Calculations on S on O's site next to W on Hf's site in monoclinic HfO2 (space group P21/c) (charge 0, spin 1, on the O site with 3 Hf at a mean 2.08 Å, about C1 symmetry, nucleus: Hf with 7 O at 2.04 to 2.25 Å, 3.34 Å from the atom with the most spin) with PBEsol on HSE06 geometries yield a net unpaired spin inside the atomic Voronoi polyhedron of 0.011 electrons.